Compound	System	Functional	Remark	Quadrupole coupling C_Q of ¹¹⁵In [MHz]	Field-gradient asymmetry η
a-InGaZnO4 model prepared by cooling at 270 K/ps	In atom (neighbours O at 2.03, 2.05, 2.21, 2.25 and 2.31 Å; nearest metal Ga at 2.88 Å; 2.4 Å from the defect) at an O vacancy (charge +2; the missing O was bonded to 2 In and 2 Zn; nearest metals In at 2.2 Å, In at 2.4 Å, Zn at 2.7 Å, Zn at 2.9 Å and Zn at 3.1 Å)	HSE06 on r2SCAN geometries	such values missed their lab check, which had only other elements; a learned potential made the glass; the sign means little, as η is near 1	-319	0.91